According to transition-state theory on RPBE//r2SCAN+rVV10, the etch step (*Si)(*SiH)2Si(OH) + H2O(g) → (*Si)(*SiH)Si(OH)2 + *SiH2 (H2O breaking the Si-Si chain bond) on hydrogen-terminated silicon (110) with one Si-H bond per top-layer atom (in-plane cell area of 1.25 nm²) (remark: r2SCAN+rVV10 missed its lab check on barriers) has a log10 of the reaction rate per free site in s⁻¹ from the gas phase at 1 Torr and 25 °C of -33.8, a log10 of the reaction rate per free site in s⁻¹ from the gas phase at 1 Torr and 250 °C of -18.4 and a log10 of the reaction rate per free site in s⁻¹ from the gas phase at 1 Torr and 600 °C of -10.1.